DFT results

* Al3 Cu1 Ge2 Mg3 [P-62m]: DFT (PBEsol) formation energy per atom -0.19 eV per atom
* half-Heusler HfIrSb: DFT-LDA formation energy per atom -0.92 eV per atom
* Al2 Ga3 In1 N6 [Pmm2]: DFT-LDA formation energy per atom -0.92 eV per atom
* tetragonal scheelite bismuth vanadate [I4_1/a]: DFT (PBEsol) formation energy per atom -2.02 eV per atom